Simulation summary

At the PBEsol ΔSCF on r2SCAN+rVV10 geometries level, an N atom (in C2H6N; bonded to 2 C, and to Ti of the surface) of reacted ZrCp(NMe2)3 (split into C9H17N2Zr (on Si and Ti) and C2H6N (on Ti)) on clean C54-TiSi2(001) (0.64 nm⁻² coverage) (remark: not checked against measurements; the thin slab distorts; the surface is metastable, as it has a lower form; other products may be lower) shows a core-level N 1s binding-energy shift (relative to N bonded to 2 C and Zr in gaseous ZrCp(NMe2)3, a mean over 3 such atoms, after adding the adsorbate-free surface's work function) of -1.12 eV. At the HSE06 level, an O–Sc defect pair (O_i–Sc_Si) in 4H-silicon carbide (P6_3mc) (4H polytype, charge +1, spin 1, on the quasi-cubic site of Si, about C1 symmetry, nucleus: C with 3 Si at 1.82 to 1.85 Å and 1 Sc at 2.08 Å, 3.58 Å from the atom with the most spin) (remark: the ground state is unsure) shows an isotropic ¹³C hyperfine coupling constant of 4.13 MHz, a b(¹³C) (where A∥ = a + 2b) of 5.50 MHz, a N↑ − N↓ in the atom's Voronoi cell of 0.104 electrons, a s-orbital spin population in the atom's PAW sphere of 0.003 electrons and a net p-electron spin within the atom's projector augmented-wave sphere of 0.060 electrons. According to RPBE, titania (I4_1/amd) (anatase, tension in the [110] direction, remaining stresses allowed to relax) (remark: the same calculation in r2SCAN missed its lab check; in r2SCAN an instability sets in before the peak) has an ideal strength in tension (first peak of the true stress vs. strain curve) of 37.8 GPa. At the r2SCAN+rVV10 level, a surface O atom (bonded to 4 Hf; 3.6 Å below the adsorbate-free surface's top heavy atom) beside intact adsorbed HfCl4 on amorphous HfO2 with 6.7 F per nm² (coverage 0.84 per nm²) (remark: one small patch, and a learned potential made the glass; the surface is metastable, as it has a lower form; a bond of the surface opens) shows a shortest O–Hf bond of 2.02 angstrom and a maximum O–Hf bond length of 2.53 angstrom. At the optB88-vdW//rev-vdW-DF2 level, the reaction Co(EtCp)2* → Co(EtCp)* + (EtCp)* on Si-terminated CoSi2(111) precovered with 16.1 Si per nm² (slab cell with a surface area of 1.49 nm²) (remark: the same calculation in rev-vdW-DF2 missed its lab check on clean surfaces' barriers; DFT didn't follow the whole path) shows an activation energy (Ea) relative to the adsorbed reactant state of 1.75 eV and a TS energy vs. gas-phase reactant of -0.10 eV. At the r2SCAN level, Be on Ru's site in Ru2Al3 (I4/mmm) (remark: not checked against measurements) shows a heat of solution of beryllium (references: bulk Be and bulk Ru) of 1.97 eV. At the HSE06 on r2SCAN geometries level, an O atom (bonded to 2 Ga and 1 Zn; to 3 Ga without the defect; 2.54 Å from the defect) at interstitial H (charge +1; as a hydroxyl; nearest metals Ga at 2.4 Å, Zn at 2.5 Å, Zn at 2.6 Å, Ga at 2.7 Å and Ga at 3.0 Å) in amorphous Ga-Zn mixed oxide with a molar Ga-to-Zn ratio of 2:1 (remark: such values missed their lab check; a learned potential made the glass; includes a lasting rearrangement of the glass) shows a ¹⁷O QCC (C_Q) of 5.36 MHz. According to PBEsol, the band of the skeletal bend at Co bonded to six C and three Ru (mixed with the skeletal bend at Ru bonded to C, O and 9 Ru; one mode per cell) at the reacting site after the step CoCp(CO)2 → Co(C5H5)(CO)* + CO* on clean Ru(0001) (1.0 nm² per periodic cell) (remark: such values missed their lab check in r2SCAN+rVV10; the product may have lower forms) has a harmonic wavenumber of 461 cm-1. According to HSE06 ΔSCF on r2SCAN+rVV10 geometries, an N atom (bonded to 3 Si, and to Zr of the surface) of intact adsorbed trisilylamine on hydroxylated m-ZrO2(-111) at a bridging OH coverage of 4.5 nm⁻² (0.75 nm⁻² coverage) (remark: its lab check passed, but had no case like this) has a N 1s BE (vs. E_vac of the adsorbate-free surface, one-point calibration to experiment) of 402.12 eV. According to DD-PBE0 on HSE06 geometries, Ta on Hf's site next to a vacancy of O in HfZrO4 (Pc) (polar orthorhombic phase, Hf and Zr in alternate (001) planes, charge -2, spin 1/2, on the O site with 1 Hf and 2 Zr at a mean 2.11 Å, about C1 symmetry, nucleus: Ta with 5 O at 2.04 to 2.38 Å and 1 Zr at 2.83 Å, part of the defect and with the most spin) has a N↑ − N↓ in the atom's Voronoi cell of 0.601 electrons. According to rev-vdW-DF2 on r2SCAN+rVV10 geometries, the reaction Al-O + HBr → Al-Br + H-O of one molecule with one Al-O bond in amorphous Al3O3N (at one 1.84 Å bond picked as typical, with the attacked Al bonded to 4 O and 1 N, and the leaving O to 3 Al at angles of 95° and 122° to the bond) (remark: barely checked against measurements; a learned potential made the glass; other bonds change too; probably about 0.2 eV too low, to judge by coupled cluster on molecules; the search is unsure in glasses with a metal; the attacked bond doesn't fully break) has an ETS (vs. free gas + empty glass) of 4.36 eV and an activation energy Ea from the lowest-energy pre-reaction state at the bond of 0.38 eV. At the PBEsol level, Br at the Σ3 (112)[1-10] symmetric tilt grain boundary in bcc Mo (one solute atom per 0.73 nm²) (remark: only its sign in r2SCAN was checked against measurements) shows a free-surface minus interface segregation energy per solute atom (Rice-Wang, negative = embrittling), with the most stable site on either fracture surface of -5.44 eV. According to optB88-vdW, C (P63/mmc) (graphitic structure, in shear on (10-10) along [-12-10], other stresses relaxed) (remark: not checked against measurements; in r2SCAN+rVV10 an instability sets in before the peak) has an engineering shear strain γ at the ideal shear strength of 31.5 %. According to r2SCAN, an O atom (bonded to 3 Ga; 3.23 Å from the defect) at an O vacancy with one H 3.0 Å away (charge -1; as H on metal; the missing O was bonded to 3 Ga; the metals nearest to the vacant site are Ga at 1.0 Å, Ga at 1.8 Å, Ga at 2.5 Å, Ga at 3.0 Å and Ga at 3.2 Å) in amorphous Ga2O3 (remark: such values missed their lab check; a learned potential made the glass; metals trap two of the electrons; includes a lasting rearrangement of the glass; the sign means little, as η is near 1) has a ¹⁷O QCC (C_Q) of 4.28 MHz and an asymmetry parameter of the nuclear quadrupole interaction of 0.90. At the r2SCAN on HSE06 geometries level, Mg on Ga's site next to Mg on Ga's site in zinc-blende GaP (F-43m) (charge -1, spin 1/2, about C2v symmetry, nucleus: P with 4 Ga at 2.35 to 2.37 Å, 3.76 Å from the atom with the most spin, mean of 4 alike) (remark: probably depends on the cell's size; the isotropic part lacks core polarization) shows a ³¹P isotropic hyperfine interaction a_iso of 10.6 MHz and a ³¹P anisotropic hyperfine coupling constant b (A∥ = a + 2b) of 9.62 MHz. According to DD-PBE0 on HSE06 geometries, a Zn–Li defect pair (Zn_Ga–Li_Ga) in wurtzite gallium(III) nitride (P6_3mc) (charge -1, spin 1, about Cs symmetry, nucleus: N with 2 Ga at 1.92 Å, 1 Zn at 2.00 Å and 1 Li at 2.19 Å, 3.56 Å from the atom with the most spin) has an a_iso(¹⁴N) of 11.4 MHz, a ¹⁴N anisotropic hyperfine constant b (A∥ = a + 2b) of 16.9 MHz, a ¹⁴N nuclear quadrupole coupling constant of 4.32 MHz and a N↑ − N↓ in the atom's Voronoi cell of 0.737 electrons.